Computed values

We ran BEEF-vdW on NiCo<sub>2</sub>Fe<sub>2</sub> in I4mm, tetragonal and found that its density of states N(E) averaged over approximately E<sub>F</sub> ± 0.2 eV is 1.091 states/eV per atom, its spin polarisation in the vicinity of the Fermi level is -67.71 % and its largest atomic spin magnetic moment is 2.600 Bohr magnetons.